alpha-Fe(110) surface, 13.8 Å thin film; DFT (PBE) (remark: doubtful: it includes the strain energy of another functional's geometry); surface energy γ: 2.66 J/m^2; vs expt.: Fe (α (bcc), Im-3m): mean surface energy = 2.2 J/m²
GaAl3P2Sb2 in P-4m2, #115, neutral Ga vacancy, cell size N_atoms = 32; DFT (PBE); mean outward relaxation of the nearest neighbours around the defect: -0.379 Å; maximum displacement of a host atom from its unrelaxed position: 0.388 Å